Calculations on Al-site K in w-aluminum nitride (net spin moment: 1 μB for charge -1, 0 μB for charge -2) with DD-r²SCAN yield a mass-weighted displacement ΔQ between the charge states (-1/-2) of 1.85 amu^½ Å and a largest displacement of an atom between the charge states (-1/-2) of 0.20 Å. Calculations on O interstitial near the Si₄O₅N₂–Si(001) interface (2.7 Å from interface 1 on the a-Si₄O₅N₂ side, q = 0: 1 N + 1 Si neighbours, q = -2: 2 Si neighbours) with HSE06 (remark: one site in one model; not converged with the cell's size; this method missed its lab check; includes rebonding) yield a mass-weighted displacement ΔQ between the charge states (-1/-2) of 5.1 amu^½ Å. Calculations on In on As's site near the interface of HfO2 on In-terminated InAs(001) (1.1 Å into the InAs from interface 2, the lower cation-terminated (001) face of InAs against HfO2, at a site bonded to 4 In) with HSE06 (remark: one site in one model; one charge is only metastable; includes a wider rearrangement of the stack; not converged with the cell's size; this method missed its lab check; includes rebonding) yield a mass-weighted displacement ΔQ between the charge states (+2/0) of 48.3 amu^½ Å. With HSE06, we obtain for Ti-site Mg in rutile titanium dioxide (net spin moment: 1 μB for charge -1, 0 μB for charge -2) (remark: one charge is never the lowest (negative U); depends on the cell's size) a mass-weighted displacement ΔQ between the charge states (-1/-2) of 3.63 amu^½ Å and a largest displacement of an atom between the charge states (-1/-2) of 0.27 Å.